DFT results

Task: estimate the r2SCAN+U result for Fe2Sr3O5Cl2 [I4/mmm, tetragonal].
Answer: density 4.67 g/cm³ and energy above competing phases -18 meV/atom

Q: What does r2SCAN+rVV10 give for InSiPS [Pmn21]?
A: The density is 4.12 g/cm³, the energy above competing phases is 118 meV/atom and the cohesive energy is 3.86 eV/atom.

Q: What does r2SCAN+rVV10 give for zinc oxide [P4/nmm, tetragonal]?
A: The density is 6.12 g/cm³, the energy above competing phases is 332 meV/atom and the cohesive energy is 3.60 eV/atom.
In experiments on ZnO (P63mc), the cohesive energy is 173.8 kcal/mol. In experiments on ZnO (zincite, P63mc), the density is 5.68 g/cm³ (specific gravity).

Task: estimate the r2SCAN+rVV10 result for Ga4As4H4IBr3 [Pm].
Answer: density 4.27 g/cm³, energy above competing phases 31 meV/atom and cohesive energy 2.87 eV/atom

Q: What does PBEsol give for YbMg5Pd [Cmcm]?
A: The density is 4.33 g/cm³, the energy above competing phases is -5 meV/atom and the states at Fermi level is 0.60 per eV per atom.

Q: What does r2SCAN give for GaAuMg [Pnma, orthorhombic]?
A: The density is 8.94 g/cm³, the energy above competing phases is -30 meV/atom, the cohesive energy is 3.10 eV/atom and the states at Fermi level is 0.30 per eV per atom.

Q: What does r2SCAN give for PtGeO4 [Fdd2, orthorhombic]?
A: The density is 9.09 g/cm³ and the cohesive energy is 4.71 eV/atom.

Task: estimate the r2SCAN result for CdSb2 [I4122, tetragonal].
Answer: density 6.11 g/cm³, energy above competing phases 8 meV/atom and cohesive energy 2.11 eV/atom

Task: estimate the r2SCAN result for ordered In0.5Al0.5N [I-42d, tetragonal].
Answer: density 5.54 g/cm³, energy above competing phases 35 meV/atom and cohesive energy 4.72 eV/atom

Q: What does r2SCAN give for B6N [R-3m, rhombohedral]?
A: The density is 2.52 g/cm³, the energy above competing phases is 25 meV/atom and the cohesive energy is 6.33 eV/atom.

Q: What does PBEsol give for Nb6InSb [Pm-3]?
A: The density is 9.11 g/cm³, the energy above competing phases is 24 meV/atom and the states at Fermi level is 1.40 per eV per atom.

Task: estimate the r2SCAN result for Ba2PdO3 [Immm].
Answer: density 6.78 g/cm³, energy above competing phases -59 meV/atom and cohesive energy 4.98 eV/atom

Task: estimate the r2SCAN+U result for Mn2Pb2Si2O9 [Pca21, orthorhombic].
Answer: density 6.16 g/cm³ and energy above competing phases -14 meV/atom
When Mn2Pb2Si2O9 (kentrolite, C2221) is measured, the density is 6.237 g/cm³ (calculated from X-ray cell).

Q: What does r2SCAN give for AlAu2CoO4 [R-3m, rhombohedral]?
A: The density is 10.22 g/cm³, the energy above competing phases is 5 meV/atom and the cohesive energy is 4.80 eV/atom.

Task: estimate the r2SCAN result for TaK2AsO6 [Fm-3m, cubic].
Answer: density 6.29 g/cm³, energy above competing phases 127 meV/atom and cohesive energy 5.13 eV/atom

Q: What does r2SCAN give for La7Sr20O26 [Fm-3m, cubic]?
A: The density is 5.60 g/cm³, the cohesive energy is 5.48 eV/atom and the states at Fermi level is 0.136 per eV per atom.